First-principles data

Q: What does r²SCAN give for BaLi₂O₂ (I4₁/amd)?
A: The electron effective mass m* is 0.45 mₑ.

Task: estimate the MACE-MPA-0 (machine-learned potential) result for Ti₂Fe₃Pt₃ (Pmmm).
Answer: compression modulus 201 GPa

Task: estimate the optB88-vdW result for Rb2Pt3Se2S2 (Fmm2) (1 + 1 superlattice) (remark: doubtful).
Answer: electron effective mass m* 0.78 mₑ

Q: What does HISS give for SrCaGe2O6 (P4/mmm) (1 + 1 superlattice)?
A: The mean atomic volume is 10.5 Å^3/atom.

Q: What does MS-PBEl give for AgInSTe (R3m)?
A: The computed energy band gap is 0.00 eV.

Task: estimate the RPA@r2SCAN result for ZnHfO₃ (R3c).
Answer: ΔH_f -2.90 eV/atom

Task: estimate the BLYP result for FeCoRuGe (F-43m) (1 + 1 superlattice).
Answer: DOS near E_F (about ±0.4 eV) 0.897 states/eV per atom, spin polarization P close to the Fermi level -52.27 % and maximum local spin moment 2.797 μB

Task: estimate the MACE-MPA-0 (machine-learned potential) result for Pt3PdCoNiSi3Ge3 (Pm) (1 + 1 superlattice).
Answer: G_H 49.87 GPa, Young's modulus (Voigt–Reuss–Hill average) 135.5 GPa, frequency of the highest optical mode at Γ in the computed cell 330.8 cm⁻¹, ν_H 0.358, longitudinal sound speed in the polycrystalline material 4.593 km s⁻¹ and aggregate shear-wave velocity V_S 2.159 km s⁻¹

Task: estimate the GGA-PBEsol result for SrAuAs (P6₃/mmc).
Answer: ΔH_f -0.93 eV/atom

Q: What does r²SCAN give for CuHg₂GaSe₂S₂ (Fmm2) (1 + 1 superlattice)?
A: The mean atomic volume is 23.8 Å^3/atom.

Task: estimate the EAM (force field) result for FeNi₄Pt (Amm2).
Answer: mean atomic volume 11.3 Å^3/atom

Task: estimate the r2SCAN+rVV10 result for Sn₂CdGeSeSTe₂ (Pm) (2 + 2 superlattice).
Answer: mean atomic volume 27.3 Å^3/atom

Task: estimate the LDA result for ordered Zr₀.₅Ti₀.₅Ge (Pmma).
Answer: ΔH_f -0.60 eV/atom

Task: estimate the GGA-PBEsol result for CoPdSi2 (Pmn21) (2 + 2 superlattice).
Answer: ΔH_f -0.62 eV/atom

Task: estimate the PET-OMat-S (machine-learned potential) result for MnFeCo (Cmmm) (1 + 1 superlattice).
Answer: ΔH_f 0.04 eV/atom

Q: What does r²SCAN give for Sr₂LiCuP₂ (Pmm2) (1 + 1 superlattice)?
A: The ΔH_f is -0.99 eV/atom.